Simulation summary

WMoSSe₃ (No. 6) by rev-vdW-DF2 (remark: doubtful) -> mean electron effective mass 0.66 electron masses
Hf₉In₂Al (No. 123), neutral Hᵢ, cell size N_atoms = 24 by AM05 -> density of states within about 0.4 eV of the Fermi level 0.790 states/eV per atom
AlInGa₂O₆ (No. 144) by MACE-MPA-0 (machine-learned potential) -> formation energy -2.13 eV per atom
SrIrBN (No. 129), (100) surface plane, film 13.1 angstroms in thickness by HSE06 -> work function 3.61 eV
Fe₃Pt₂Ni (No. 12), (100) surface plane, film 6.4 angstroms in thickness by r²SCAN -> surface energy 1.52 J/m²
Ta2RuNiSi2 (R3m), neutral Si vacancy (4-fold site), 24-atom cell, from the pure elements by LDA (remark: doubtful: it includes the strain energy of another functional's geometry) -> formation energy 4.83 eV
HfP₂S₆ (No. 43), Te_P, 1 out of 8 by SevenNet-0 (machine-learned potential) (remark: doubtful: it relaxed to a cell whose proportions differ from the given one's by over 8%) -> substitution energy 1.66 eV
cubic pyrochlore Sc₂Ge₂O₇ by PBEsol -> onset of strong absorption (10 per μm) 4.507 eV, reflectance at 589 nm 15.25 %, refractive index at 589 nm 2.282, extinction coefficient at 589 nm 0.000, refractive index at 193 nm 2.308, extinction coefficient at 193 nm 1.286 [expt.: Sc2Ge2O7 (C2/m): refractive index 1.847]